DFT results

Compound; Symmetry; System; Functional; Remark; Result
Ru4Ir3; P3m1; -1.5% uniaxial strain along [11-20]; GGA-PBEsol; -; "strain energy 5.677 meV per atom; applied uniaxial stress (σ > 0 for tension) -8.960 GPa"
ordered AlP0.5As0.5; R3m, no. 160; +3.6% biaxial strain parallel to (0001); PBE+D3(BJ); -; "strain energy 29.07 meV per atom; average in-plane stress (tensile positive) 5.692 GPa"
MgNiH2; P4/mmm; +2% biaxial strain in the (001) plane; GGA-PBEsol; doubtful; "strain energy 4.915 meV per atom; average in-plane stress (tensile positive) 5.054 GPa"
Ge2Ni3Pt5Si6; Pm, no. 6; +2.4% axial strain along [100] at fixed cross-section; PET-OMat-S (machine-learned potential); -; "strain energy 5.399 meV per atom; applied uniaxial stress (σ > 0 for tension) 4.814 GPa"
lead iron niobium oxide (Pb2FeNbO6); P4/mmm, no. 123; +1% biaxial strain in (100), no Poisson relaxation; SevenNet-0 (machine-learned potential); -; "strain energy 2.648 meV per atom; average in-plane stress (tensile positive) 3.110 GPa"
altaite (PbTe); -; uniaxial [001] strain of +1.2%; CHGNet 0.3.0 (machine-learned potential); -; "strain energy 0.211 meV per atom; applied uniaxial stress (σ > 0 for tension) 0.168 GPa"
indium gallium oxide (InGaO3); Cm, no. 8; +3% biaxial strain in (100), no Poisson relaxation; MACE-MPA-0 (machine-learned potential); -; "strain energy 20.86 meV per atom; average in-plane stress (tensile positive) 8.282 GPa"
phoenicochroite (CrO5Pb2); -; +1.6% axial strain along [100] at fixed cross-section; GGA-PBEsol; -; "strain energy 1.062 meV per atom; applied uniaxial stress (σ > 0 for tension) 1.313 GPa"